low-density amorphous structure of InGaZnO$_{4}$ at 5.24 grams per cubic centimetre, O atom (neighbours Ga at 2.02 Å (which has 5 O), Ga at 2.08 Å (4 O), In at 2.14 Å (4 O), In at 2.24 Å (5 O)), defect-free, melt-quenched sample 3, broadened by 1 eV, energy scale aligned to the experimental peak of ZnO
functional: LAK with a full core hole on r²SCAN geometries
remark: such values missed their lab check; a learned potential made the glass
leading-edge position of the O K-edge XAS at σ$_{abs}$ = 0.25 Mb: 531.27 eV
absorption-weighted mean photon energy ⟨E⟩ at the O K edge from 528 to 548 eV: 538.25 eV
oxygen K-edge absorption peak energy (1st of 4 peaks): 536.0 eV
O K-edge XAS peak position (peak 2 of 4): 538.2 eV
hν at O K-edge XAS peak 3 of 4: 541.1 eV
energy of the 4th of 4 peaks in the oxygen K-edge X-ray absorption spectrum: 545.3 eV

amorphous InGaZnO_x (In/Ga/Zn molar ratio 1/1/2), O atom (neighbours Zn at 2.00 Å (which has 4 O), In at 2.17 Å (5 O), In at 2.27 Å (5 O), In at 2.28 Å (5 O); 2.82 Å from the defect) at an O vacancy (charge +2; the missing O was bonded to 1 In, 1 Ga and 2 Zn; nearest metals Zn at 1.8 Å, In at 2.3 Å, Zn at 2.5 Å, Zn at 3.0 Å and Ga at 3.1 Å), 1 eV broadening, energies calibrated against the measured ZnO peak
functional: r²SCAN with half a core hole
remark: such values missed their lab check; a learned potential made the glass; includes a lasting rearrangement of the glass
leading-edge position of the O K-edge XAS at σ$_{abs}$ = 0.25 Mb: 531.12 eV
absorption-weighted mean photon energy ⟨E⟩ at the O K edge from 528 to 548 eV: 538.18 eV
oxygen K-edge absorption peak energy (1st of 4 peaks): 532.8 eV
O K-edge XAS peak position (peak 2 of 4): 534.3 eV
hν at O K-edge XAS peak 3 of 4: 536.8 eV
energy of the 4th of 4 peaks in the oxygen K-edge X-ray absorption spectrum: 540.5 eV

amorphous In-Ga-Zn oxide (In:Ga:Zn = 10:1:1), O atom (neighbours Ga at 1.89 Å (which has 4 O), Zn at 2.17 Å (4 O), In at 2.18 Å (5 O), In at 2.32 Å (5 O); 2.42 Å from the defect) at an O vacancy (charge +2; the missing O was bonded to 2 In, 1 Ga and 1 Zn; nearest metals Zn at 1.9 Å, In at 2.3 Å, In at 2.5 Å, Ga at 2.5 Å and Ga at 3.6 Å), 1 eV broadening, energy scale calibrated to ZnO's measured peak
functional: LAK with a full core hole on r²SCAN geometries
remark: such values missed their lab check; a learned potential made the glass
leading-edge position of the O K-edge XAS at σ$_{abs}$ = 0.25 Mb: 531.48 eV
absorption-weighted mean photon energy ⟨E⟩ at the O K edge from 528 to 548 eV: 538.23 eV
oxygen K-edge absorption peak energy (1st of 3 peaks): 534.0 eV
O K-edge XAS peak position (peak 2 of 3): 537.3 eV
hν at O K-edge XAS peak 3 of 3: 540.1 eV

amorphous In-Ga-Zn oxide (In:Ga:Zn = 1:2:1), O atom (neighbours Ga at 1.85 Å (which has 4 O), Ga at 1.87 Å (4 O), In at 2.14 Å (5 O)), defect-free, quenched sample 1, 1 eV broadening, energy scale calibrated to ZnO's measured peak
functional: r²SCAN with a full core hole
remark: such values missed their lab check; a learned potential made the glass
leading-edge position of the O K-edge XAS at σ$_{abs}$ = 0.25 Mb: 532.73 eV
absorption-weighted mean photon energy ⟨E⟩ at the O K edge from 528 to 548 eV: 538.33 eV
O K-edge NEXAFS peak energy (sole peak): 535.8 eV

amorphous InGaZnO_x (In/Ga/Zn molar ratio 2/2/1), O atom (neighbours Zn at 1.91 Å (which has 4 O), Zn at 1.98 Å (3 O), In at 2.11 Å (6 O)), defect-free, melt-quenched sample 3, broadened by 1 eV, energy scale aligned to the experimental peak of ZnO
functional: LAK with a full core hole on r²SCAN geometries
remark: such values missed their lab check; a learned potential made the glass
leading-edge position of the O K-edge XAS at σ$_{abs}$ = 0.25 Mb: 531.18 eV
absorption-weighted mean photon energy ⟨E⟩ at the O K edge from 528 to 548 eV: 538.29 eV
oxygen K-edge absorption peak energy (1st of 3 peaks): 533.4 eV
O K-edge XAS peak position (peak 2 of 3): 536.7 eV
hν at O K-edge XAS peak 3 of 3: 544.1 eV

amorphous In-Ga-Zn oxide (In:Ga:Zn = 1:3:2), mean spectrum of 8 random O atoms, defect-free, quenched sample 3, 1 eV broadening, energy scale calibrated to ZnO's measured peak
functional: r²SCAN with a full core hole
remark: such values missed their lab check; a learned potential made the glass
leading-edge position of the O K-edge XAS at σ$_{abs}$ = 0.25 Mb: 532.02 eV
absorption-weighted mean photon energy ⟨E⟩ at the O K edge from 528 to 548 eV: 538.59 eV
oxygen K-edge absorption peak energy (1st of 3 peaks): 534.4 eV
O K-edge XAS peak position (peak 2 of 3): 537.7 eV
hν at O K-edge XAS peak 3 of 3: 540.5 eV

amorphous ternary oxide containing indium and zinc in a mole ratio of 1 to 3, O atom (neighbours In at 2.16 Å (which has 6 O), In at 2.16 Å (6 O), In at 2.18 Å (5 O), In at 2.32 Å (6 O)), defect-free, melt-quenched sample 1, broadened by 1 eV, energy scale aligned to the experimental peak of ZnO
functional: r²SCAN with a full core hole
remark: such values missed their lab check; a learned potential made the glass
leading-edge position of the O K-edge XAS at σ$_{abs}$ = 0.25 Mb: 531.59 eV
absorption-weighted mean photon energy ⟨E⟩ at the O K edge from 528 to 548 eV: 538.24 eV
oxygen K-edge absorption peak energy (1st of 3 peaks): 534.2 eV
O K-edge XAS peak position (peak 2 of 3): 537.5 eV
hν at O K-edge XAS peak 3 of 3: 545.1 eV

amorphous In-Ga-Zn oxide (In:Ga:Zn = 4:1:1), O atom (neighbours Zn at 1.94 Å (which has 5 O), In at 2.04 Å (6 O), In at 2.05 Å (5 O); 3.16 Å from the defect) at an O vacancy (charge 0; the missing O was bonded to 3 In and 1 Zn; nearest metals In at 1.9 Å, In at 2.0 Å, In at 2.4 Å, Zn at 2.7 Å and Ga at 3.6 Å), 1 eV broadening, energy scale calibrated to ZnO's measured peak
functional: r²SCAN with a full core hole
remark: such values missed their lab check; a learned potential made the glass; it may ionize in a larger cell
leading-edge position of the O K-edge XAS at σ$_{abs}$ = 0.25 Mb: 531.33 eV
absorption-weighted mean photon energy ⟨E⟩ at the O K edge from 528 to 548 eV: 538.62 eV
oxygen K-edge absorption peak energy (1st of 4 peaks): 533.3 eV
O K-edge XAS peak position (peak 2 of 4): 536.4 eV
hν at O K-edge XAS peak 3 of 4: 539.3 eV
energy of the 4th of 4 peaks in the oxygen K-edge X-ray absorption spectrum: 543.2 eV